{"compound": "a-SiO2 with an OH site density of 4.1 sites/nm²", "system": "tricarbonyl(trimethylenemethane)ruthenium adsorbed on a full inhibitor layer of (3-aminopropyl)triethoxysilane (bound by APTES + H* → SiC7H18NO2* + C2H6O; 1.4 per nm²), simulation cell cross-section 1.45 nm²", "method": "optB88-vdW//r2SCAN+rVV10", "remark": "not checked against measurements; one patch of a glass that a learned potential made; the slab has a lower form", "molecular adsorption energy (negative if bound) [eV]": -0.83}